Computed values

BiSnSbTe4, Pb dopant on a Bi site in a sheet, sublattice concentration 1/4 by r2SCAN -> E_vac − EF 5.20 eV
Cu2SiSe3 [Cc], (010) slab, thickness t = 5.8 Å by r2SCAN (remark: doubtful) -> E_vac − EF 5.40 eV
Mo3Ti4 [R-3m], (0001) slab, thickness t = 12.8 Å by WC -> E_vac − EF 3.62 eV
Co4Ir5 [I4/mmm], (110) slab, thickness t = 11.0 Å by HSE06 (remark: not the ground state) -> E_vac − EF 4.62 eV
ZnMoNb2 [P4/mmm], (110) slab, thickness t = 6.9 Å by TASK -> E_vac − EF 4.28 eV
Hf2S3Se, neutral Se vacancy (site 2 of 2) in a sheet, 36-atom cell by r²SCAN+rVV10 -> E_vac − EF 4.83 eV
Ta8Nb3 [C2/m], (100) surface, 7.7 Å film by HSE06 -> E_vac − EF 3.84 eV
Rh2Mg2Si [P4/mbm], (100) slab, thickness t = 12.1 Å by HSE06 -> E_vac − EF 3.62 eV
Pt4CoFe5 [Pmmm], (110) slab, thickness t = 6.5 Å by r2SCAN (remark: doubtful: this method may have relaxed the cell to another structure than the given one) -> E_vac − EF 4.79 eV
AgNiZr4 [P4/mcc], (101) slab, thickness t = 6.2 Å by WC -> E_vac − EF 3.00 eV
GaAg3Sr [I4mm], (100) slab, thickness t = 7.0 Å by optB88-vdW -> E_vac − EF 3.94 eV
CuGeP2 [I-42d], (110) slab, thickness t = 7.5 Å by r²SCAN+D3(BJ) -> E_vac − EF 5.12 eV
In4GeS3 [Pmmn], (100) slab, thickness t = 8.3 Å by r²SCAN+SOC -> E_vac − EF 4.03 eV
Cu2Y2O5 [C2/m], (100) slab, thickness t = 11.5 Å by PBEsol -> E_vac − EF 4.98 eV
Pd2Te [I4/mmm], (001) slab, thickness t = 4.1 Å by r2SCAN -> E_vac − EF 4.22 eV
ZnCuPt2Sc4 [R-3m], (11-20) slab, thickness t = 6.9 Å by HSE06 -> E_vac − EF 3.68 eV
MoTi2Ge2 [P4/mbm], (100) slab, thickness t = 13.2 Å by PBEsol -> E_vac − EF 4.31 eV
ZnTiZr4 [P4/mmm], (101) slab, thickness t = 12.0 Å by PBEsol -> E_vac − EF 3.50 eV
NbAu2 [P6/mmm], (10-10) surface, 12.0 Å film by TASK -> E_vac − EF 5.04 eV
Al2ScLa [P4/mmm], (110) slab, thickness t = 5.0 Å by LDA -> E_vac − EF 3.13 eV
MoNb [Fd-3m], (111) slab, thickness t = 11.1 Å by optPBE-vdW -> E_vac − EF 4.11 eV
CuRhTi [I4mm], (110) slab, thickness t = 11.1 Å by HSE03 -> E_vac − EF 4.33 eV
VGe2 [I4/mmm], (100) slab, thickness t = 4.9 Å by HSEsol -> E_vac − EF 4.75 eV
β-WB [Cmcm], (100) surface, 4.7 Å film by HSE06 -> E_vac − EF 4.65 eV